Calculated properties

[PBEsol] Si: the Si(001) surface with 1 As, 2 P and 2 H added, structure 49e0c5: energy relative to the starting structure = -1.51 eV
[r2SCAN meta-GGA] HfO2: monoclinic HfO2 with 1 F, 1 La and 1 O added, and 1 Hf removed, in charge state −2, structure dff08c: energy relative to the starting structure = -0.31 eV
[PBEsol] Cu: the Cu(111) surface with 3 O added, structure f97b16: energy relative to the starting structure = -0.38 eV
[PBEsol] SiO2: α-quartz with 1 N and 3 H added, in charge state +1, structure aaa6e0: energy relative to the starting structure = -6.30 eV
[r2SCAN meta-GGA] InP: InP with 1 Mg, 1 P and 1 Zn added, and 2 In removed, in charge state −1, structure f054fe: energy relative to the starting structure = -2.33 eV
[PBEsol] GaN: GaN with 1 C, 1 Ga and 1 O added, and 2 N removed, in charge state +1, structure 341fd0: energy relative to the starting structure = -0.44 eV
[PBEsol] SiC: 4H-SiC with 3 C, 1 P and 1 H added, and 1 Si removed, in charge state +1, structure 01592a: energy relative to the starting structure = 1.14 eV
[PBEsol] Al2O3: α-Al2O3 with 4 N added and 2 O removed, in charge state −2, structure 2a3b9c: energy relative to the starting structure = -0.68 eV